Computed values

DD-PBE0 on HSE06 geometries gives the Te_Si–Au_Si pair in diamond cubic silicon (charge 0, spin 1/2, about Cs symmetry, nucleus: Si with 3 Si at 2.32 Å and 1 Au at 2.35 Å, 2.35 Å from the atom with the most spin) a Voronoi atomic spin population ρ of 0.015 electrons.
HSE06 on r2SCAN geometries predicts that an O atom (bonded to 2 Ga and 1 Zn; 3.63 Å from the defect) at interstitial H (charge +1; as a hydroxyl; nearest metals Ga at 2.4 Å, Ga at 2.4 Å, Ga at 2.6 Å, Ga at 2.9 Å and Ga at 2.9 Å) in amorphous gallium zinc oxide with an atomic Ga:Zn ratio of 2:1 (remark: such values missed their lab check; a learned potential made the glass; includes a lasting rearrangement of the glass) has a ¹⁷O QCC (C_Q) of 6.33 MHz.
r2SCAN on r2SCAN+rVV10 geometries gives a surface N atom (bonded to 2 Si, and to C of the adsorbate; 0.3 Å below the adsorbate-free surface's top heavy atom) beside reacted Pt(MeCp)Me3 (split into C9H15Pt (on N and Si) and H (on N)) on bare β-Si3N4(0001) (coverage 0.67 per nm²) (remark: the surface is metastable, as it has a lower form; other products may be lower) a Bader charge on N in the ground state of -1.90 e and a final-state partial charge on N from Bader analysis, including the charge of the core hole of -1.52 e.
r2SCAN+rVV10 predicts that a surface O atom (bonded to H and In, and to Si of the adsorbate; 0.8 Å above the adsorbate-free surface's top heavy atom) beside the adsorbed product of the step O-H* + Si2Cl6 → O-Si(SiCl3)Cl2* + HCl (SiCl3 = trichlorosilyl) on hydroxylated (111) surface of bixbyite-type In₂O₃ with a bridging OH coverage of 3.4 nm⁻² (adsorbed at a surface density of 0.56 × 10¹⁴ per cm²) (remark: the product may have lower forms) has an oxygen–hydrogen bond length of 0.97 angstrom, an oxygen–indium bond length of 2.21 angstrom and a surface–adsorbate O–Si bond length of 1.83 angstrom.
r2SCAN+rVV10 predicts that a neutral As atom on Ge's site in Ge(110):Cl (slab model with a 1.36 nm² lateral cell) (remark: this method missed its lab check; includes the strain of a crowded layer; its electronic state is in doubt) has an energy change on moving the atom from the sixth layer to the third layer of -0.08 eV.
rev-vdW-DF2 predicts that substitutional Sn at a site 2.2 Å below the Ti(0001) surface (remark: this method missed its lab check on pure metals; magnetic, but relaxed without spin) has a substitution energy referenced to solid α-Sn and solid Ti of -0.70 eV.
r2SCAN on HSE06 geometries gives F on O's site next to Sc on Hf's site in HfZrO4 (space group Pc) (polar orthorhombic phase, Hf and Zr in alternate (001) planes, charge -1, spin 1/2, on the O site with 2 Hf and 1 Zr at a mean 2.11 Å, about C1 symmetry, nucleus: Zr with 7 O at 2.06 to 2.26 Å, 3.52 Å from the atom with the most spin) a Voronoi atomic spin population ρ of 0.027 electrons.
PBEsol on HSE06 geometries gives Cl on C's site next to Sc on Si's site in 4H-SiC (space group P63mc) (4H polytype, charge +1, spin 1/2, on the quasi-cubic site of C and the quasi-cubic site of Si, about Cs symmetry, nucleus: Cl with 3 Si at 2.24 to 2.53 Å and 1 Sc at 2.49 Å, part of the defect, 2.53 Å from the atom with the most spin) a Voronoi atomic spin population ρ of 0.024 electrons.
optB88-vdW//rev-vdW-DF2 predicts that the reaction H2* → 2 H* on Al/Sc-terminated Al3Sc(111) precovered with 16.4 Al per nm² (slab area 1.16 × 10⁻¹⁴ cm² per cell) (remark: not checked against measurements; the surface itself rearranges) has a reaction energy E_rxn, non-interacting separate adsorbates of -0.83 eV.
rev-vdW-DF2//r2SCAN+rVV10 predicts that the reaction O(g) → O(surface) on (100) face of cubic TaN carrying 20.8 adsorbed oxygen atoms per nm², with no adsorbates beforehand (periodic surface cell, 0.77 nm² in area) (remark: not checked against measurements; a rebuilt layer, which a real surface needn't reach; r2SCAN+rVV10's magnetism here may be an artefact; the slab may be too thin; the starting surface has a lower form) has a mean ΔE_rxn from zero up to this coverage of -7.19 eV.
optB88-vdW//rev-vdW-DF2 predicts that Al(C2H5)2 adsorbed on Al/Ru-terminated RuAl(110) (remark: the same calculation in rev-vdW-DF2 missed its lab check) has an E_f [reference phases: Al(s), CH₄(g), H₂(g)] of 0.81 eV.
r2SCAN+rVV10 predicts that polar orthorhombic (Pca21) ZrO2 with Ga on 6.25% of the cation sites and compensating vacancies on 1.56% of the O sites ((111) film at 0% biaxial strain, one quasi-random Zr30Ga2O63 cell, uniform polarization reversal with the polar and spacer layers swapping roles) has a V‡ per cation site of 33.94 Å^3 and a calculated band gap (at the transition state) of 4.07 eV.
RPBE on r2SCAN geometries gives V in solid solution in tantalum disilicide (TaSi₂) (space group P6₂22) (rich limits from the elemental reference phases or the onset of spontaneous vacancy formation, neglecting secondary compound phases) (remark: the same calculation in r2SCAN missed its lab check; this route is in doubt) a Ta-rich equilibrium activation enthalpy of diffusion via V_Ta, with its most stable site as the zero of energy of 8.24 eV and an activation energy for Ta-vacancy-mediated diffusion at equilibrium under Si-rich conditions, referenced to the most stable site of 6.91 eV.
RPBE//rev-vdW-DF2 predicts that the reaction Cu(CH3CH(CH2)CH3)* + H* → Cu* + CH3CH(CH3)CH3* on Al/Cu-terminated η2-CuAl(001) (axes b < c < a) (remark: this method puts whole depositions too far uphill) has a reaction energy E_rxn, non-interacting separate adsorbates of -0.17 eV.
TASK on r2SCAN geometries predicts that crystalline ZnSe (F-43m) containing 6.25 As_Se impurities per hundred Se sites (1.4×10²¹ cm⁻³) (periodic neutral impurities, r2SCAN lattice of the undoped host, spin-orbit coupling neglected) (remark: not checked against measurements) has a dopant scattering strength for holes 0.21 eV from the band edge at scattering vector 0.78 Å⁻¹, as rms matrix element times cell volume of 150 eV Å³.
r2SCAN predicts that niobium disilicide (NbSi₂) (space group P6₂22) (C40 structure, (0001)[-12-10] shear, all other stress components relaxed) has an elastic strain energy per atom at a shear strain of 1.4% of 1.3 meV per atom, an elastic strain energy per atom at a shear strain of 3.5% of 8.1 meV per atom, an elastic strain energy per atom at a shear strain of 7% of 32.1 meV per atom, an elastic strain energy per atom at a shear strain of 10.5% of 71.3 meV per atom, an elastic strain energy per atom at a shear strain of 14% of 124.1 meV per atom and an elastic strain energy per atom at a shear strain of 17.5% of 188.2 meV per atom.
HISS predicts that the N_O–Mg_Zn pair in IGZO (InGaZnO₄) (space group P2/m) (cation-ordered structure, O site coordinated by 2 Ga + 2 Zn (mean distance 2.03 Å), total magnetic moment 1 μB for q = 0 and 0 μB for q = -1) (remark: the pair isn't bound at some charges; such values missed their lab check) has an E_rel (q = 0, from the q = -1 geometry) of 1.33 eV, an electron–phonon coupling strength (Huang–Rhys factor) in charge state 0, from the geometry of charge state -1 of 39, an effective harmonic phonon energy of the q = 0 potential energy curve in the 0/-1 configuration coordinate diagram of 31 meV, an E_rel (q = -1, from the q = 0 geometry) of 1.34 eV, an electron–phonon coupling strength (Huang–Rhys factor) in charge state -1, from the geometry of charge state 0 of 38 and an effective harmonic phonon energy of the q = -1 potential energy curve in the 0/-1 configuration coordinate diagram of 32 meV.
RPBE on rescaled r2SCAN geometries gives P bound to the Al vacancy in trinickel aluminide (Ni₃Al) (space group Pm-3m) (remark: not checked against measurements; run without spin, though r2SCAN would give the crystal moments) a log10 of the vacancy-to-host-atom ratio at which half of the phosphorus is trapped at 100 °C of -44.9, a log10 of the vacancy-to-host-atom ratio at which half of the phosphorus is trapped at 400 °C of -25.8 and a log10 of the vacancy-to-host-atom ratio at which half of the phosphorus is trapped at 800 °C of -16.9.
r2SCAN predicts that an O atom (bonded to 1 In and 3 Zn; 3.96 Å from the defect) at interstitial H (charge +1; as a hydroxyl; nearest metals Ga at 2.4 Å, In at 2.5 Å, In at 2.5 Å, Zn at 2.7 Å and Ga at 2.9 Å) in amorphous indium gallium zinc oxide with an atomic ratio of In:Ga:Zn = 1:3:2 (remark: such values missed their lab check; a learned potential made the glass) has a ¹⁷O QCC (C_Q) of -2.43 MHz and an asymmetry parameter η of the electric field gradient tensor of 0.59.
optB88-vdW//rev-vdW-DF2 gives dmap adsorbed on Al/Ni-terminated NiAl(110) precovered with 5.3 Al(CH3) per nm² (0.94 nm² cell, dmap: 1-dimethylamino-2-propoxide) (remark: the same calculation in rev-vdW-DF2 missed its lab check on clean surfaces; an adsorbed state may be short-lived) a formation energy referenced to gas-phase CH₄, H₂O, NH₃ and H₂ of 3.70 eV and an adsorption energy difference from the bare surface (positive if weaker) of 0.96 eV.
HSE06 gives the V_As–C_As pair in cubic gallium(III) arsenide (total spin moment of 1 μB in the -1 charge state and 0 μB in the -2 charge state) (remark: one charge is never the lowest (negative U); the pair isn't bound at some charges; one vibration describes it poorly; such values missed their lab check) an electron–phonon coupling strength (Huang–Rhys factor) in charge state -1, from the geometry of charge state -2 of 64, an effective harmonic phonon energy of the q = -1 potential energy curve in the -1/-2 configuration coordinate diagram of 10 meV, an electron–phonon coupling strength (Huang–Rhys factor) in charge state -2, from the geometry of charge state -1 of 34, an effective harmonic phonon energy of the q = -2 potential energy curve in the -1/-2 configuration coordinate diagram of 13 meV and a PL band width W(0 K) for hole capture by the -2 state of 0.11 eV.
r2SCAN+rVV10 predicts that the reaction O-SiHCl2* + N2O → O-SiCl2(OH)* + N2 (oxidant's insertion; following O-H* + SiHCl3 → O-SiHCl2* + HCl; the grafted Si is bonded to one O of the surface) on (101) face of α-cristobalite (SiO₂) bearing 4.9 single silanols (≡Si–OH) per square nanometre (simulation box cross-sectional area: 1.63 nm2) (remark: not checked against measurements) has an E_ads before reaction (negative = bound) of -0.28 eV, a reaction energy with reactants and products at infinite separation of -3.82 eV, a net energy change from isolated reactants to isolated products at the most favorable site examined of -4.22 eV, a ΔE (separated reactants → adsorbed products, before desorption) of -3.94 eV and an energy cost of releasing the product molecule from the surface into the gas phase of 0.12 eV.
binary-encounter-Bethe (BEB) theory on G0W0 levels//ωB97X-D3(BJ) predicts that gaseous Y(OH)3 (name: trihydroxoyttrium) (remark: not checked against measurements) has a Maxwellian electron-impact ionization rate coefficient at Te = 2 eV of 2.6e-16 m³/s, a Maxwellian electron-impact ionization rate coefficient at Te = 3 eV of 2.3e-15 m³/s, a Maxwellian electron-impact ionization rate coefficient at Te = 5 eV of 1.5e-14 m³/s and a Maxwellian electron-impact ionization rate coefficient at Te = 10 eV of 7.4e-14 m³/s.
HSE06 on r2SCAN geometries gives an O atom (bonded to 4 Ga; to 3 Ga without the defect; 3.36 Å from the defect) at interstitial H (charge -1; as a hydroxyl; nearest metals Zn at 2.2 Å, Ga at 2.6 Å, Ga at 2.7 Å, Ga at 2.8 Å and Ga at 2.9 Å) in amorphous gallium zinc oxide with an atomic Ga:Zn ratio of 5:1 (remark: such values missed their lab check; a learned potential made the glass; metals trap two of the electrons; includes a lasting rearrangement of the glass) a ¹⁷O QCC (C_Q) of -3.13 MHz.